With DD-RSH-CAM with spin-orbit coupling, we obtain for Zn₂GeS₄ in I4̄2m a calculated DD-RSH-CAM minimum direct gap minus fundamental gap of 0.00 eV.